Computed values

With r²SCAN, we obtain for Li₃Ag₃ZnF₈ (R3̄m, no. 166) a hole effective mass in the ab plane of 10 m_0 and a c-axis hole mass mh,c of 3.3 m_0.

With r²SCAN, we obtain for Rb₂TcH₉ (P6̄2m, no. 189) a hole effective mass in the ab plane of 31 m_0 and a c-axis hole mass mh,c of 5.3 m_0.

With r²SCAN+rVV10, we obtain for Rb₂NbCl₆ (I4/mmm, no. 139) a hole effective mass in the ab plane of 38 m_0.

Calculations on K2PuO4 (I4/mmm) with r²SCAN yield a hole effective mass in the ab plane of 7.7 m_0.

Calculations on C₂₆H₁₀F₈ (P1̄, no. 2) with r²SCAN+rVV10 yield a valence-band hole effective mass at an angle of 7° to c of 4.7 m_0 and a hole effective mass mh* at 6° from the b* axis of 19 m_0.

Calculations on La2OS2 (Cmc21) with r²SCAN yield a c-axis hole mass mh,c of 1.1 m_0, a hole effective mass along b of 5.4 m_0 and a hole effective mass along the a axis of 6.1 m_0.

With r²SCAN, we obtain for AmVO₄ (Fddd, no. 70) a hole effective mass along the a axis of 13 m_0 and a c-axis hole mass mh,c of 30 m_0.

With r²SCAN, we obtain for KZn(HSO₄)(SO₄)·2H₂O (P1, no. 1) a hole mass 2° off the a-axis of 7.2 m_0 and a hole effective mass mh* at 17° to the [011] axis of 18 m_0.